Simulation summary

Crystal	Case	Functional	Remark	Infrared intensity (per cell, field normal to the surface) [km/mol]
Si(100)-(2×1), with one H on each dimer atom	band of the Si-H stretch of SiH bonded to three Si (one mode per cell) at the reacting site before the step Si-H* + SiMe3(NMe2) → Si-SiMe3* + HNMe2, 1.2 nm² cell	r2SCAN+rVV10	not checked against measurements; this method's intensities are noisy on Si and Ge, and weak ones by twofold or more	17
hydroxylated (101) face of α-cristobalite SiO<sub>2</sub> with 4.9 OH nm⁻² present as single silanols	band of the O-H stretch of OH bonded to Si (the lower in wavenumber of 2 such; one mode per cell) at the reacting site after the step O-Hf(C5H5)(NMe2)2* → O-HfH(C5H5)(NMe2)* + MeN=CH2 (earlier: HfCp(NMe2)3 binds at O-H and loses NMe2 as HNMe2), 1.6 nm² surface cell	rev-vdW-DF2	not checked against measurements; the product may have lower forms	37
β-Si<sub>3</sub>N<sub>4</sub>(0001) with surface densities of 6.0 nm⁻² for NH<sub>2</sub> and 6.0 nm⁻² for NH	band of the antisymmetric N-H stretch of NH2 bonded to Si (one mode per cell) at the reacting site after the step N-H* + MoF6 → N-MoF5* + HF, 1.5 nm² surface cell	PBEsol	not checked against measurements; the product may have lower forms	3.4